{"formula": "otherwise H-covered Si(001)-2×1", "case": "reaction BCl3(g) → BCl2* + Cl* (dissociative adsorption; BCl2 goes to the Ge atom and Cl to the Si atom) at neighbouring atoms of two dimers in one row (bare Si and bare Ge), 2.36 nm² cell", "xc": "r2SCAN+rVV10", "remark": "not checked against measurements", "reaction energy (from the separated reactants to the product) [eV]": -2.29}
{"formula": "gas-phase reaction Al(acac)I2 → AlI2 + acac", "case": "acac: acetylacetonate", "xc": "a collision-limit estimate on CCSD(T)//PBE0-D3(BJ) with Lindemann falloff", "remark": "not checked against measurements", "log10 of an upper bound on the rate constant in s⁻¹ (300 °C, in 100 Pa of N2)": -30.2}
{"formula": "near-interface Si dangling bond with three Si back-bonds at Al2O3/Si(001)", "case": "0.9 Å into the Si from interface 1, the upper (001) face of Si against Al2O3, total charge +1, reaction: Si-H + H on an anion → bare Si + H2", "xc": "DFT-HSE06", "remark": "one path at one site in one model; the end was held apart, and is no minimum; a doubtful saddle; no saddle lies above both ends; this method missed its lab check", "reverse barrier [eV]": 0.00}
{"formula": "gas-phase dissociative electron attachment e⁻ + BMe2(OMe) → BMe2 + OCH3⁻", "xc": "PBE0-D3(BJ)//ωB97X-D3(BJ)", "remark": "not checked against measurements", "thermochemical threshold energy at 0 K [eV]": 4.21}
{"formula": "β-Si3N4(0001) with 6.0 NH2 and 6.0 NH per nm²", "case": "F atom (in F5Mo; bonded to Mo; F-Mo 1.91 Å) of the adsorbed product of the step N-H* + MoF6 → N-MoF5* + HF, coverage 0.67 per nm²", "xc": "r2SCAN+rVV10", "remark": "the product may have lower forms", "height above the adsorbate-free surface's top heavy atom [Å]": 3.6}
{"formula": "C", "sg": "Fd-3m", "case": "B on C's site, charge -1, no free-carrier scattering, 1e20 defects/cm³, 300 K, relaxation-time approximation", "xc": "PBEsol (partly with r2SCAN force constants) + T-matrix and Boltzmann transport", "remark": "the same calculation in r2SCAN missed its lab check on dopants that give free carriers", "phonon frequency (below which 50% of the heat is carried) [THz]": 12, "phonon mean free path (below which 50% of the heat is carried) [nm]": 540}
{"formula": "CaGe", "sg": "Cmcm", "case": "r2SCAN-relaxed structure, c < a < b", "xc": "r2SCAN + Boltzmann transport with a constant relaxation time", "remark": "this method missed its lab check on Hall coefficients for a constant mean free path; the mean Hall coefficient's sign depends on the scattering that is assumed; so anisotropic that a polycrystal's value can lie far from the mean", "ordinary weak-field Hall coefficient at 295 K (negative if electron-like) (field along a) [×10⁻¹⁰ m³/C]": -5.40, "ordinary weak-field Hall coefficient at 295 K (negative if electron-like) (field along b) [×10⁻¹⁰ m³/C]": 10.9, "ordinary weak-field Hall coefficient at 295 K (negative if electron-like) (field along c) [×10⁻¹⁰ m³/C]": 2.83, "ordinary weak-field Hall coefficient at 295 K (negative if electron-like) (averaged over directions) [×10⁻¹⁰ m³/C]": 2.78}
{"formula": "fluorine incorporated in place of oxygen in an amorphous oxide of In, Ga and Zn in the atomic ratio 3:2:1", "case": "O site, defect-free cell: d(O–Ga) = 1.87 Å, d(O–Zn) = 2.04, 2.09 Å, d(O–In) = 2.10 Å", "xc": "HSE06 (relaxed in HSE06)", "remark": "a learned potential made the glass; not checked against measurements; one site in one model", "reaction energy of filling the O vacancy (negative if favourable) (from ½F2, charge 0 when empty and +1 when filled, Fermi level at the conduction band minimum) [eV]": -4.39, "reaction energy of filling the O vacancy (negative if favourable) (from ½F2, charge +2 when empty and +1 when filled, Fermi level at the conduction band minimum) [eV]": -4.41}
{"formula": "chlorinated (-111)-oriented slab of monoclinic HfO2 with 9.2 × 10¹⁴ chlorine atoms per cm²", "case": "reaction Hf* + NH3(g) → Hf(NH3)* at a top Hf atom (originally bonded to 4 O and 3 Cl), surface area of 1.31 nm² per cell", "xc": "RPBE//r2SCAN+rVV10", "remark": "not checked against measurements; includes the strain of a crowded layer; may include a rearrangement of the surface", "reaction energy of the ligand's uptake [eV]": -3.21}
{"formula": "clean TiN(100)", "case": "surface Ti atom (bonded to 5 N, and to O of the adsorbate; 0.2 Å above the adsorbate-free surface's top heavy atom) beside intact adsorbed OH, adsorbed at an areal density of 0.86/nm²", "xc": "PBEsol ΔSCF on r2SCAN+rVV10 geometries", "remark": "its lab check passed, but had no case like this; its calibration, in a metal, may not carry over", "core-level Ti 2p3/2 binding energy (from the Fermi level, calibrated to one measured line) [eV]": 455.49}
{"formula": "a-FeSi2", "case": "melt-quenched, begun with parallel moments", "xc": "DFT-PBEsol", "remark": "a learned potential made the glass", "density [g/cm³]": 4.94, "volume change from the P4/mmm crystal with as many atoms (uncertain by 0.5 points or more) [%]": 2.8}
{"formula": "amorphous Al2O3 with 7.2 OH per nm²", "case": "reaction PH2(tBu) → PH(tBu)* + H* (PH2(tBu) = (tert-butyl)phosphine), 1.11 nm² cell, gas at 10 Pa", "xc": "transition-state theory on optB88-vdW//r2SCAN+rVV10", "remark": "r2SCAN+rVV10 missed its lab check on sticking probabilities; one patch of a glass that a learned potential made; the product can fall back, so it assumes a further step that takes 1 s; the slab has a lower form; with estimated vibrations", "log10 of the net rate per site in s⁻¹, ignoring competing reactions (150 °C)": -27.0, "log10 of the net rate per site in s⁻¹, ignoring competing reactions (250 °C)": -24.4, "log10 of the net rate per site in s⁻¹, ignoring competing reactions (350 °C)": -22.6, "log10 of the net rate per site in s⁻¹, ignoring competing reactions (450 °C)": -21.2}